rhombohedral MoHfCN (R3m) by PET-MAD-S 1.6 (machine-learned potential) → formation energy per atom -0.90 eV atom⁻¹
orthorhombic HgBr2 (Cmc21) by DFT-LDA → electron effective mass m* 0.36 m₀
trigonal WTa2N3 (P3), (0001)-plane biaxial strain: -1.5% by r2SCAN meta-GGA → mean atomic volume 11.0 Å³/atom
Sn3Ge7Si6 (R3m) by DFT (PBEsol) → formation energy per atom 0.08 eV atom⁻¹